DFT results

1. a Σ11(113) grain boundary in Cu with C in hole 1 and C in hole 3, in a 3-fold cell: r2SCAN (VASP, on a learned potential's structure, coarse mesh) segregation energy per defect -0.7 eV, interfacial energy of the grain boundary -0.34 J/m²
2. Σ17(223) boundary in iridium decorated with H in interstitial void 2, C in interstitial void 3, N in place of the loosely packed atom and P in place of the tightly packed atom: LDA (VASP, on a learned potential's structure, mesh ang: 42) segregation energy per defect -1.02 eV